Simulation summary

At the r2SCAN+rVV10 level, the reaction Mo(NtBu)2(NMe2)2 → Mo(NtBu)2(NMe2)* + NMe2* (Mo(NtBu)2(NMe2)2 = bis(tert-butylimido)bis(dimethylamido)molybdenum) at a full inhibitor layer of ethanol (bound by EtOH → C2H5O* + ½ H2; 5.9 per nm²) on Mo(110) (clean surface) (surface cell area 1.54 nm²) (remark: not checked against measurements; a product has no bond to the surface, and might desorb; the inhibitors move aside, over an unknown barrier) shows an E(adsorbed products) − E(separated reactants) of 0.68 eV.

At the rev-vdW-DF2 level, the reaction Co(Cp)* → Co* + (Cp)* on Co/Si-terminated CoSi(100) (remark: this method puts whole depositions too far uphill) shows an energy change of the surface reaction, each species adsorbed on its own of 1.63 eV.

According to r2SCAN+rVV10//rev-vdW-DF2, the elementary step SiF2* → SiF* + F* on the Si-terminated (011) surface of IrSi (axes b < a < c) (remark: not checked against measurements) has an energy change of the surface reaction, each species adsorbed on its own of 0.20 eV.

At the rev-vdW-DF2 level, the loss of one H atom from adsorbed CH3CHCHCCH to the Al/Ir-terminated IrAl(110) surface, leaving CH3CCHCCH* and H* (remark: not checked against measurements) shows an energy change of the surface reaction, each species adsorbed on its own of -0.08 eV.

According to r2SCAN+rVV10, the reaction Si-H* + BuSH → Si-SBu* + H2 (BuSH = butanethiol) on Si(100)-(2×1) with two H per dimer, one on each dimer atom (surface cell area 1.18 nm²) (remark: not checked against measurements) has an E(adsorbed products) − E(separated reactants) of -0.74 eV and a reaction energy including product desorption, relative to the separated reactants of -0.75 eV.

According to rev-vdW-DF2//r2SCAN+rVV10, the reaction O-H* + Ru(EtCp)2 → O-Ru(EtCp)* + EtCpH (Ru(EtCp)2 = bis(ethylcyclopentadienyl)ruthenium) at a full inhibitor layer of trimethoxy(propyl)silane (bound by Si(nPr)(OMe)3 + H* → SiC5H13O2* + CH4O; 2.5 per nm²), less one molecule per cell, on amorphous HfO2 surface with an OH density of 6.7 nm⁻² (surface cell area 1.19 nm²) (remark: not checked against measurements; a surface atom is drawn up, over an unknown barrier; one patch of a glass that a learned potential made; the separated products may be too high) has a reaction energy including product desorption, relative to the separated reactants of 2.96 eV.

According to optB88-vdW//rev-vdW-DF2, the reaction Mo((CH3)3CN)2(N(CH3)2)(NH)* + H* → Mo((CH3)3CN)2(NH)* + HN(CH3)2* on Mo/N-terminated β-Mo2N(001) (remark: this method puts whole depositions too far uphill; the program warned about an electronic state) has an energy change of the surface reaction, each species adsorbed on its own of 0.36 eV.

At the r2SCAN+rVV10//rev-vdW-DF2 level, the reaction CHNH2* → CHNH* + H* on N-terminated ε-TaN(10-11) (remark: not checked against measurements) shows an energy change of the surface reaction, each species adsorbed on its own of -1.51 eV.

According to optB88-vdW//r2SCAN+rVV10, the reaction MoCp2H2 → MoH(C5H5)2* + H* (MoCp2H2 = bis(cyclopentadienyl)dihydridomolybdenum) on amorphous TiO2 surface with an OH density of 4.1 nm⁻² (surface cell area 1.46 nm²) (remark: not checked against measurements; one patch of a glass that a learned potential made) has an E(adsorbed products) − E(separated reactants) of 0.02 eV.

According to r2SCAN+rVV10//rev-vdW-DF2, the reaction H2O* → OH* + H* on Al-terminated RuAl(100) precovered with 20.5 O per nm² (1.07 nm² cell) (remark: not checked against measurements; the surface itself rearranges; an adsorbed state may be short-lived; the layer rearranges into a higher form than its reference, and a lower one may exist; the layer has a lower arrangement that the search missed; may include a further rebuilding of the surface) has an energy change of the surface reaction, each species adsorbed on its own of -2.34 eV.

According to RPBE//r2SCAN+rVV10, the ligand transfer F* + BBr3 → Br* + BFBr2, which hands Br to a top Al atom (originally bonded to 3 O and 3 F) on α-Al2O3(0001) slab with a fluorinated surface holding 15.3 F per nm² (1.37 nm² supercell) (remark: not checked against measurements; a surface atom is also pulled from its site; the product has a lower form) has a reaction energy at infinite separation of both reactants and products of 1.36 eV and an E_des of the gaseous product of -0.30 eV.

At the ωB97M-V//r2SCAN+rVV10 level, the reaction HfI4 → HfI3* + I* on a-Si3N4 slab terminated by NH2 (4.3 nm⁻²) and NH (4.3 nm⁻²) (surface cell area 1.16 nm²) (remark: not checked against measurements; its edge-sharing tetrahedra may be unusually reactive; one patch of a glass that a learned potential made; the slab has a lower form) shows an E(adsorbed products) − E(separated reactants) of -2.44 eV.

According to r2SCAN on r2SCAN+rVV10 geometries, the reaction B-N + H2 → B-H + H-N of one molecule with one B-N bond in amorphous sp²-bonded BN (mean over 3 typical bonds) (remark: the same calculation in r2SCAN+rVV10 missed its lab check on reaction energies; the glass is a bond-switching model; at some sites the attacked bond doesn't fully break) has a reaction energy relative to the gas-phase molecule and the pristine glass (negative = exothermic) of 0.55 eV.

According to r2SCAN+rVV10, the etch step (*Ge)(*GeCl)(*Si)SiCl → the surface without it + SiCl2(g) (SiCl2 leaving, with its neighbour's Cl) on Si0.5Ge0.5(100)-(2×1) surface, each dimer atom capped by one Cl (1.22 nm² supercell) (remark: this method missed its lab check on desorption; for the first to leave a perfect terrace; one random arrangement of the alloy; other bonds change too) has a reaction energy including product desorption of 4.35 eV.

According to r2SCAN+rVV10//rev-vdW-DF2, the surface reaction Rh(CH2CHCHCH2)_ads → Rh(CH2CHCCH2)_ads + H_ads on single-crystal Rh(111) (remark: this method puts whole depositions too far uphill; the slab's lower magnetic state isn't used) has an energy change of the surface reaction, each species adsorbed on its own of -0.20 eV.

At the optB88-vdW//r2SCAN+rVV10 level, the reaction BuCCH → C6H10(HO)* (in which the surface's Si-O bond parts, with what it took from the surface in brackets; BuCCH = 1-hexyne) on amorphous SiO2 surface with an OH density of 4.1 nm⁻² (surface cell area 1.45 nm²) (remark: not checked against measurements; one patch of a glass that a learned potential made; the slab has a lower form) shows an E(adsorbed products) − E(separated reactants) of -0.84 eV.

At the RPBE//r2SCAN+rVV10 level, the reaction O-GaEt2* + H2O → O-GaEt(OH)* + C2H6 (co-reactant's ligand exchange; following O-H* + GaEt3 → O-GaEt2* + C2H6; the grafted Ga is bonded to two O of the surface) on amorphous InGaZnO4 surface with an OH density of 6.9 nm⁻² (1.16 nm² supercell) (remark: not checked against measurements; one patch of a glass that a learned potential made) shows an E_rxn (separated products vs. separated reactants) of -1.16 eV, an energy of the separated products relative to the separated reactants, at the best site found of -1.43 eV, a reaction energy ΔE, separated reactants → adsorbed products (before desorption) of -0.92 eV and a product desorption energy of -0.24 eV.

At the r2SCAN+rVV10//rev-vdW-DF2 level, AlFI(ads) → AlF(ads) + I(ads) on Al-terminated Al3Ta(110) (remark: this method puts whole depositions too far uphill) shows an energy change of the surface reaction, each species adsorbed on its own of 0.62 eV.

According to rev-vdW-DF2, the reaction Ru(EtCp)(dmpd)* + H* → Ru(dmpd)* + EtCpH* on Ru(10-15) (EtCpH: 1-ethylcyclopentadiene, dmpd: 2,4-dimethylpentadienyl) (remark: this method puts whole depositions too far uphill) has an energy change of the surface reaction, each species adsorbed on its own of -1.44 eV.

According to optB88-vdW//rev-vdW-DF2, SiHCl3(ads) → SiCl3(ads) + H(ads) on Si-terminated NbSi2(10-12) (remark: not checked against measurements) has an energy change of the surface reaction, each species adsorbed on its own of -0.79 eV.

According to RPBE//rev-vdW-DF2, splitting of CH2NH* into co-products CH2* and NH* on the (110) face of tungsten (remark: not checked against measurements) has an energy change of the surface reaction, each species adsorbed on its own of -1.10 eV.

At the RPBE//rev-vdW-DF2 level, the loss of one H atom from adsorbed CH3CHCH to the N/Ti-terminated TiN(100) surface, leaving CH2CHCH* and H* (remark: not checked against measurements) shows an energy change of the surface reaction, each species adsorbed on its own of 1.10 eV.

According to r2SCAN+rVV10, the reaction Si-N + H2O → Si-OH + H-N of one molecule with one Si-N bond in a-SiOCN containing 11 at.% H (Si40O40N18C10H14 cell) (at one 1.73 Å bond chosen for a low-energy saddle point, where the attacked Si has 2 O, 1 N and 1 C neighbours and the leaving N has 3 Si, its other bonds lying at 107° and 135° to this one) (remark: this method missed its lab check on reaction energies; the glass is a bond-switching model; the attacked bond doesn't fully break) has a reaction energy relative to the gas-phase molecule and the pristine glass (negative = exothermic) of 0.21 eV.

At the rev-vdW-DF2 level, the reaction Al(iPr-amd)(CH3)* → Al(iPr-amd)* + CH3* on Cu(111) (iPr-amd: N,N'-diisopropylacetamidinate) (remark: this method puts whole depositions too far uphill) shows an energy change of the surface reaction, each species adsorbed on its own of 0.44 eV.

At the rev-vdW-DF2 level, the surface reaction SiH2F2_ads → SiH2F_ads + F_ads on single-crystal Ir(211) (remark: not checked against measurements; a pose with a barely broken bond is lower) shows an energy change of the surface reaction, each species adsorbed on its own of -0.09 eV.

According to r2SCAN+rVV10, the reaction In(CH3)3(g) → In(CH3)2* + CH3* (dissociative adsorption; In(CH3)2 goes to the P atom and CH3 to the Ga atom) at the two atoms of one dimer (bare Ga and bare P) on clean GaP(001)-2×4 with mixed dimers (2.36 nm² cell) (remark: not checked against measurements) has a ΔE_rxn from the separated reactants to the product of -1.64 eV.

At the rev-vdW-DF2 level, the dissociation of adsorbed Al(CH3CH(CH2)CH3)(Me-amd) into Al(CH3CH(CH2)CH3)* and Me-amd* on Al/Sc-terminated Al3Sc(111) (Me-amd: N,N'-dimethylacetamidinate) (remark: this method puts whole depositions too far uphill) shows an energy change of the surface reaction, each species adsorbed on its own of 0.06 eV.

According to r2SCAN+rVV10, the reaction SiH2Cl* → SiH2* + Cl* (decomposition of an adsorbed fragment; the group's Cl moves to a surface Si atom that is three or more bonds from its site, and its Si atom bonds to a surface Si atom that is two bonds from its site) at the two atoms of one dimer (Si-SiH2Cl and Si-Cl) on otherwise clean Si(001)-2×1 with one P atom replacing the atom at the nearest equivalent top site not bonded to the site (2.36 nm² supercell) (remark: not checked against measurements; a state with two lone dangling bonds may have a lower, spin-polarized form; its electronic state is in doubt) has an E_rxn of -0.73 eV.

According to rev-vdW-DF2, the reaction Rh(CH2CHCH2)* → Rh(CH2CCH2)* + H* on Si-terminated MnP-type RhSi(011) (axes b < a < c) (remark: this method puts whole depositions too far uphill) has an energy change of the surface reaction, each species adsorbed on its own of 0.67 eV.

According to r2SCAN+rVV10//rev-vdW-DF2, the reaction Al(CH3CH(CH2)CH3)3F* + TiF3* → Al(CH3CH(CH2)CH3)2F* + Ti(CH3CH(CH2)CH3)F3* on Al-terminated γ-TiAl(110) (remark: this method puts whole depositions too far uphill; the energy of spin polarization is rev-vdW-DF2's; the slab's lower magnetic state isn't used) has an energy change of the surface reaction, each species adsorbed on its own of -1.07 eV.

According to rev-vdW-DF2, the reaction SiIN(C(CH3)(NCH3))(CH3)* → SiN(C(CH3)(NCH3))(CH3)* + I* on Ru/Si-terminated CsCl-type RuSi(110) (remark: not checked against measurements) has an energy change of the surface reaction, each species adsorbed on its own of 0.11 eV.

According to optB88-vdW//rev-vdW-DF2, the reaction Al(N(CH3)2)(dmap)* → Al(N(CH3)2)* + dmap* on Al-terminated θ-CuAl2(001) (dmap: 1-dimethylamino-2-propoxide) (remark: this method puts whole depositions too far uphill) has an energy change of the surface reaction, each species adsorbed on its own of 0.11 eV.